formula, space group, method, result
Ca2InGaO5, #36, r²SCAN, Ga quadrupolar coupling constant CQ (absolute value) 19.5 MHz; frequency of the uppermost Ga NQR line 10.6 MHz
Cu2B2Se3S, C2, r²SCAN, B quadrupolar coupling constant CQ (absolute value) 0.076 MHz; frequency of the uppermost B NQR line 0.044 MHz; main component Vzz of the EFG tensor at S -11.4 ×10²¹ V/m²; electric field gradient asymmetry η at the sulfur nucleus 0.88; S quadrupolar coupling constant CQ (absolute value) 19.2 MHz; frequency of the uppermost S NQR line 10.7 MHz